Calculated properties

Within r2SCAN-L, a neutral Mo-on-Ta antisite defect (site 2 of 2) in ZrTa2MoS8 (Pmm2) (24-atom host supercell, chemical potentials taken from the elemental phases) (remark: doubtful: it includes the strain energy of another functional's geometry) is found to have a formation energy of 0.76 eV.
A thin film exposing the (100) face of La2IrGe (~11 Å thick, indexed on the ordered crystal's axes) was studied in rVV10, where its work function equals 3.61 eV.
Within HISS+SOC, a (100) film of HgZnS2 (about 10 Å thick (on the ordered crystal's own axes), with Te for the outermost S) is found to have a theoretical band gap of 2.51 eV.
Within PBEsol, a neutral F vacancy in CsHgBiF6 (P312) (27-atom host supercell, chemical potentials taken from the elemental phases) is found to have a formation energy of 3.53 eV.
Within r2SCAN+rVV10, the (101) surface of YSc4Ir5 (P4/mmm) (9.5 Å film) is found to have a surface energy of 2.64 J/m².
A neutral Si vacancy in Ti5Si3O (P6_3/mcm) (36-atom host supercell, chemical potentials taken from the elemental phases) was studied in OFR2 (remark: doubtful: it includes the strain energy of another functional's geometry), where its formation energy equals 3.38 eV.
Within RS-DDH, Mn substituting for Cd (site 2 of 4) in Mg2Cd4S5Se (Cm) (1 in 12) is found to have a theoretical widest gap near the Fermi level of 3.071 eV, a theoretical gap between filled and empty levels of 3.071 eV, a net spin moment of the cell of 5 μB and a largest spin moment on one atom of 4.466 μB.
The (001) surface of Ir2Co5 (C2/m) (5.6 Å film) was studied in MACE-MPA-0 (machine-learned potential), where its surface energy equals 2.49 J/m².
Within HSE12s, YRhBi2 (C2/m) is found to have a density of states within about 0.2 eV of the Fermi level of 0.551 states/eV per atom.
ZnAl3 (C2/m) was studied in PBEsol, where its lowest optical phonon at the zone centre (negative if imaginary) equals 84.97 cm⁻¹.
the MgZrSb2 (10-10) surface (P-3m1) (10.6 Å slab) was studied in HSE06 (remark: doubtful: this k-mesh is coarse for a metal), where its work function equals 4.81 eV.
A neutral As vacancy (site 1 of 3) in GaAl5P3As3 (Pm) (supercell size: 24 atoms) was studied in mTASK (remark: doubtful), where its net spin moment of the cell equals 0.996 μB.
Within vdW-DF-C09, MoWVSe6 (Cm) is found to have a magnetic moment of 0.08 μB per atom.
Se substituting for Te (6-fold site) in sulphotsumoite (Bi3Te2S) (with 25% selenium) was studied in LDA, where its theoretical gap between filled and empty levels equals 0.000 eV.
the KGdS2 (11-20) surface (R-3m) (4.0 Å slab) was studied in r²SCAN, where its ionization energy equals 5.32 eV.
Within PBEsol+DMFT, a neutral O vacancy (site 3 of 3) in KCrC4H4O10 (C2/m) (40-atom cell) is found to have a largest lasting moment of a d shell in the paramagnet of 2.991 μB and a largest instantaneous moment of a d shell of 3.135 μB.